According to LAK, rhombohedral WPt₅ [R32] has an electronic DOS in a window of about ±0.2 eV centered on the Fermi energy of 0.812 states/eV per atom.
According to WC, tetragonal YMnSi [P4/nmm] has an electronic DOS in a window of about ±0.2 eV centered on the Fermi energy of 0.775 states/eV per atom, an electron spin polarization in an energy window around EF of -41.85 % and a max. atomic spin moment ms of 2.107 μ_B.
At the DFT-PBEsol level, orthorhombic Co₄Ni [Immm] (-1.2% (100) biaxial strain) shows an electronic DOS in a window of about ±0.2 eV centered on the Fermi energy of 1.074 states/eV per atom, an electron spin polarization in an energy window around EF of -71.58 %, a max. atomic spin moment ms of 1.666 μ_B, an E_strain of 4.395 meV atom⁻¹ and an average in-plane normal stress (+ tensile, − compressive) of -5.926 GPa.
According to AM05, tetragonal SrYSi [P4/nmm] has an electronic DOS in a window of about ±0.2 eV centered on the Fermi energy of 1.091 states/eV per atom.
At the DFT-PBEsol level, trigonal Cu₃O [P3̄1m] (at a pressure of 12 GPa) shows an electronic DOS in a window of about ±0.2 eV centered on the Fermi energy of 0.224 states/eV per atom.
At the DFT-PBEsol level, orthorhombic NbW₃CN₃ [Pmm2] shows an electronic DOS in a window of about ±0.2 eV centered on the Fermi energy of 0.385 states/eV per atom, a Voigt–Reuss–Hill shear modulus of 231.5 GPa, a Hill-averaged Young's modulus of 580.1 GPa, a Poisson's ratio from the Hill-averaged bulk and shear moduli of 0.253, a vL (polycrystal) of 7.029 km s⁻¹ and a transverse elastic wave velocity in the polycrystal of 4.044 km s⁻¹.
According to DFT-PBEsol, MgAu2Al [Fm-3m] has an electronic DOS in a window of about ±0.2 eV centered on the Fermi energy of 0.264 states/eV per atom, a Fermi-surface average of vF of 13.07 10⁵ m/s, a Voigt–Reuss–Hill shear modulus of 29.59 GPa, a Hill-averaged Young's modulus of 81.85 GPa, an elastic stiffness c11 of 133.2 GPa and an elastic stiffness c12 of 108.3 GPa.
According to hybrid DFT (HSE06), cubic Ta₂WTi [Fm3̄m] (in the Ta₂WRu lattice) has an electronic DOS in a window of about ±0.2 eV centered on the Fermi energy of 1.102 states/eV per atom.
According to DFT (r2SCAN), Ni2AuPb [Fm-3m] has an electronic DOS in a window of about ±0.2 eV centered on the Fermi energy of 0.591 states/eV per atom, a Fermi-surface average of vF of 5.995 10⁵ m/s, a Voigt–Reuss–Hill shear modulus of 28.39 GPa, a Hill-averaged Young's modulus of 79.89 GPa, an elastic stiffness c11 of 157.7 GPa and an elastic stiffness c12 of 136.2 GPa.
According to HSE12s, tetragonal TiPtHg [P4/nmm] (in the TiPtAu lattice) has an electronic DOS in a window of about ±0.2 eV centered on the Fermi energy of 0.499 states/eV per atom.
According to BLYP, hexagonal BaMgAg [P6̄m2] has an electronic DOS in a window of about ±0.2 eV centered on the Fermi energy of 0.658 states/eV per atom and a Fermi-surface average of vF of 5.469 10⁵ m/s.
According to MS-PBEl, tetragonal SnTe₃ [P4/mmm] (remark: doubtful: the k-mesh, or the interpolation on it, may be too coarse) has an electronic DOS in a window of about ±0.2 eV centered on the Fermi energy of 0.474 states/eV per atom and a Fermi-surface average of vF of 10.20 10⁵ m/s.